Calculated properties

1. MgAgBi (space group F-43m): r²SCAN+rVV10 elastic shear modulus 18.7 GPa, Young's modulus of elasticity 50.9 GPa, Poisson coefficient 0.36, calculated density 7.73 g/cc, bulk modulus 60.7 GPa, universal elastic anisotropy index 1.3
2. monoclinic W2O11P2 (space group P2_1/m): r2SCAN shortest P–O bond length 1.50 Å, shortest W–O bond length 1.69 Å
3. orthorhombic Zr2PuN4 (space group Cmcm): r2SCAN formation energy per atom -1.69 eV per atom
4. TmPt3 (space group Pm-3m): r2SCAN (remark: metallic, and in good metals electrons carry most of the heat) B/G 2.37, longitudinal sound velocity 4.07 km s⁻¹, transverse sound velocity 2.12 km s⁻¹, average speed of sound 2.37 km s⁻¹, characteristic Debye temperature Θ 276 K, minimum lattice contribution to the thermal conductivity 0.71 W m⁻¹ K⁻¹
5. triclinic Cr5O9 (space group P-1): r²SCAN+U volume per atom 9.7 Å³ per atom
6. triclinic KIrHF6 (space group P1): r2SCAN NV (300 K) 1.6e+21 cm^-3, energy separation to the next valence band of the same spin 0.08 eV, absolute energy difference between the majority- and minority-spin VBMs 0.23 eV
7. orthorhombic GaAu8Y2 (space group Immm): r2SCAN DOS at the Fermi level (SOC included) 0.32 per eV per atom
8. orthorhombic Al2ZnAu4 (space group Pbam): r2SCAN Bader volume averaged over Au sites 24.3 Å³, Bader volume averaged over Zn sites 12.1 Å³, Bader volume averaged over Al sites 7.6 Å³
9. monoclinic Zr2Na5F13 (space group C2/m): r2SCAN compression modulus 51 GPa
10. monoclinic ZnIr (space group C2/m): r2SCAN shortest Ir–Zn bond length 2.60 Å
11. monoclinic AlLa2P3 (space group C2/c): r²SCAN + spin-orbit coupling spin-splitting energy ΔE (VB) 0.00 meV, spin-splitting coefficient αVB 0.00 eV Å, SOC-induced conduction-band spin splitting 0.00 meV, CB spin-splitting coefficient α 0.00 eV Å
12. rhombohedral Tl3SbS3 (space group R3m): r²SCAN + spin-orbit coupling spin-splitting energy ΔE (VB) 0.00 meV, SOC-induced conduction-band spin splitting 500 meV
13. tetragonal MnK2Br4Cl2 (space group I4/mmm): r²SCAN+U+rVV10 highest spin moment in any atom-centred sphere 3.34 Bohr magnetons
14. orthorhombic Ru2Y3Si3 (space group Cmcm): r2SCAN Y 4d electron count per atom (filled states) 2.1, centre of gravity of the occupied Y 4d states with respect to the Fermi energy -2.25 eV, Ru 4d electron count per atom (filled states) 7.5, centre of gravity of the occupied Ru 4d states with respect to the Fermi energy -2.41 eV, Si 3p electron count per atom (filled states) 2.9, centre of gravity of the occupied Si 3p states with respect to the Fermi energy -2.90 eV
15. orthorhombic Ru2Y5Te2 (space group Cmce): r²SCAN+rVV10 ε′(633 nm) 8.0, imaginary dielectric function ε2(633 nm) 15
16. triclinic C4H7K3O12P2 (space group P-1): r²SCAN+rVV10 effective hole mass mh parallel to [011] 4.9 m₀, hole effective mass at 18° from the normal to the bc plane 44 m₀